At the PBEsol level, TiW (Cmmm) shows a density of states within about 0.2 eV of the Fermi level of 1.344 states/eV per atom and a mean Fermi velocity of 4.212 10⁵ m/s.
According to optB88-vdW, the (110) surface of WMo2 (I4/mmm) (8.9 Å film) has a density of states within about 0.2 eV of the Fermi level of 0.876 states/eV per atom.
At the PBEsol level, B2 YIr (remark: doubtful) shows a density of states within about 0.2 eV of the Fermi level of 0.247 states/eV per atom and a mean Fermi velocity of 2.349 10⁵ m/s.
At the PBE level, MgCuO2 (I41/amd) shows a density of states within about 0.2 eV of the Fermi level of 0.526 states/eV per atom.
According to LDA, Fe (Fm-3m) (remark: doubtful) has a density of states within about 0.2 eV of the Fermi level of 1.573 states/eV per atom and a mean Fermi velocity of 3.877 10⁵ m/s.
At the optB88-vdW level, a freestanding sheet of HfZrSe3Te (P21/m) (2-layer slab) (remark: doubtful) shows a density of states within about 0.2 eV of the Fermi level of 0.110 states/eV per atom.
According to r2SCAN+rVV10, the (10-10) surface of D019 MoCo3 (P63/mmc) (13.3 Å film) (remark: doubtful) has a density of states within about 0.2 eV of the Fermi level of 0.818 states/eV per atom, a spin polarisation near the Fermi level of -9.77 % and a largest spin moment on one atom of 1.812 μB.
At the PBE level, ScHfCu2 (P4/mmm) shows a density of states within about 0.2 eV of the Fermi level of 1.105 states/eV per atom.
According to PBE, a (110) slab of RuNiAl2 (slab thickness of about 10 Å) has a density of states within about 0.2 eV of the Fermi level of 0.521 states/eV per atom.
At the WC level, a (0001)-oriented surface of InC (P63/mmc) (5.0 Å thick film) shows a density of states within about 0.2 eV of the Fermi level of 0.706 states/eV per atom.
At the r2SCAN+SOC level, the (101) surface of Th3Si2 (P4/mbm) (3.6 Å film) shows a density of states within about 0.2 eV of the Fermi level of 1.207 states/eV per atom.
At the PBEsol level, the (100) surface of MnGaGe (P4/nmm) (5.9 Å film) shows a density of states within about 0.2 eV of the Fermi level of 0.728 states/eV per atom, a spin polarisation near the Fermi level of -31.32 % and a largest spin moment on one atom of 3.006 μB.